Calculated properties

When Mo(CO)6 adsorbed on a full inhibitor layer of acetylacetone (enol) (bound by Hacac + NH2* → C5H7O2* + NH3; 3.4 per nm²), less one molecule per cell, on non-crystalline Si3N4 with 4.3 surface NH2 and 4.3 surface NH per square nanometer (1.16 nm² cell) is calculated with transition-state theory on r2SCAN+rVV10 (remark: not checked against measurements; one patch of a glass that a learned potential made; the slab has a lower form; with estimated vibrations), the Arrhenius activation energy of molecular desorption (250 °C) is 0.53 eV, the log10 of the prefactor of molecular desorption in s⁻¹ (250 °C) is 16.4, the log10 of the rate constant of molecular desorption in s⁻¹ (150 °C) is 10.0, the log10 of the rate constant of molecular desorption in s⁻¹ (250 °C) is 11.3 and the log10 of the rate constant of molecular desorption in s⁻¹ (350 °C) is 12.1.

We ran transition-state theory on r2SCAN+rVV10 on tetrakis(dimethylamido)hafnium adsorbed on a full inhibitor layer of 2,2,6,6-tetramethyl-3,5-heptanedione (enol) (bound by Hthd → C11H19O2* + ½ H2; 1.3 per nm²) on bare Cu(111) slab (1.48 nm² cell) (remark: not checked against measurements; the inhibitors move aside, over an unknown barrier; with estimated vibrations) and found that its Arrhenius activation energy of molecular desorption (250 °C) is 0.91 eV, its log10 of the prefactor of molecular desorption in s⁻¹ (250 °C) is 19.1, its log10 of the rate constant of molecular desorption in s⁻¹ (150 °C) is 8.3, its log10 of the rate constant of molecular desorption in s⁻¹ (250 °C) is 10.3 and its log10 of the rate constant of molecular desorption in s⁻¹ (350 °C) is 11.7.

When bis(ethylcyclopentadienyl)ruthenium adsorbed on a full inhibitor layer of (diethylamino)trimethylsilane (bound by SiMe3(NEt2) + H* → SiC3H9* + C4H11N; 2.8 per nm²), less one molecule per cell, on amorphous SiO2 with 4.1 OH per nm² (1.45 nm² cell) is calculated with transition-state theory on rev-vdW-DF2//r2SCAN+rVV10 (remark: not checked against measurements; one patch of a glass that a learned potential made; the slab has a lower form; with estimated vibrations), the Arrhenius activation energy of molecular desorption (250 °C) is 0.63 eV, the log10 of the rate constant of molecular desorption in s⁻¹ (150 °C) is 10.7, the log10 of the rate constant of molecular desorption in s⁻¹ (250 °C) is 12.1 and the log10 of the rate constant of molecular desorption in s⁻¹ (350 °C) is 13.1.

We ran transition-state theory on HSE06-D3(BJ)//r2SCAN+rVV10 on Mo(CO)6 adsorbed on a full inhibitor layer of butyl(dimethylamino)dimethylsilane (bound by SiMe2(nBu)(NMe2) + H* → SiC6H15* + C2H7N; 2.7 per nm²) on non-crystalline Al2O3 with 7.2 surface OH groups per square nanometer (1.11 nm² cell) (remark: not checked against measurements; one patch of a glass that a learned potential made; the slab has a lower form; with estimated vibrations) and found that its Arrhenius activation energy of molecular desorption (250 °C) is 0.39 eV, its log10 of the rate constant of molecular desorption in s⁻¹ (150 °C) is 11.8 and its log10 of the rate constant of molecular desorption in s⁻¹ (250 °C) is 12.7.

When trimethylindium adsorbed on a full inhibitor layer of butanethiol (bound by BuSH → C4H9S* + ½ H2; 5.9 per nm²) on bare Mo(110) slab (1.54 nm² cell) is calculated with transition-state theory on r2SCAN+rVV10 (remark: not checked against measurements; with estimated vibrations), the Arrhenius activation energy of molecular desorption (250 °C) is 0.35 eV, the log10 of the prefactor of molecular desorption in s⁻¹ (250 °C) is 16.3, the log10 of the rate constant of molecular desorption in s⁻¹ (150 °C) is 12.2 and the log10 of the rate constant of molecular desorption in s⁻¹ (250 °C) is 13.0.

We ran transition-state theory on rev-vdW-DF2//r2SCAN+rVV10 on MoOF4 adsorbed on a full inhibitor layer of acetylacetone (enol) (bound by Hacac → C5H7O2* + ½ H2; 2.7 per nm²), less one molecule per cell, on bare W(110) slab (1.48 nm² cell) (remark: not checked against measurements; its electronic state is in doubt; with estimated vibrations) and found that its Arrhenius activation energy of molecular desorption (400 °C) is 3.90 eV, its log10 of the rate constant of molecular desorption in s⁻¹ (250 °C) is -19.1, its log10 of the rate constant of molecular desorption in s⁻¹ (400 °C) is -10.7 and its log10 of the rate constant of molecular desorption in s⁻¹ (550 °C) is -5.4.

When MoO2Cl2 adsorbed on a full inhibitor layer of butylphosphonic acid (bound by BuPO3H2 → PC4H10O3* + ½ H2; 5.7 per nm²), less one molecule per cell, on bare Ru(0001) slab (1.57 nm² cell) is calculated with transition-state theory on optB88-vdW//r2SCAN+rVV10 (remark: not checked against measurements; the reference layer relaxed to a lower form; with estimated vibrations), the Arrhenius activation energy of molecular desorption (400 °C) is 1.98 eV, the log10 of the rate constant of molecular desorption in s⁻¹ (250 °C) is -1.7, the log10 of the rate constant of molecular desorption in s⁻¹ (400 °C) is 2.6 and the log10 of the rate constant of molecular desorption in s⁻¹ (550 °C) is 5.3.

When bis(cyclopentadienyl)ruthenium adsorbed on a full inhibitor layer of bis(dimethylamino)dimethylsilane (bound by SiMe2(NMe2)2 → SiC4H12N* + C2H6N*; 1.1 per nm²), less one molecule per cell, on clean TiN(100) (1.78 nm² cell) is calculated with transition-state theory on r2SCAN+rVV10 (remark: not checked against measurements; with estimated vibrations), the Arrhenius activation energy of molecular desorption (250 °C) is 0.73 eV, the log10 of the prefactor of molecular desorption in s⁻¹ (250 °C) is 16.3, the log10 of the rate constant of molecular desorption in s⁻¹ (150 °C) is 7.6, the log10 of the rate constant of molecular desorption in s⁻¹ (250 °C) is 9.3 and the log10 of the rate constant of molecular desorption in s⁻¹ (350 °C) is 10.4.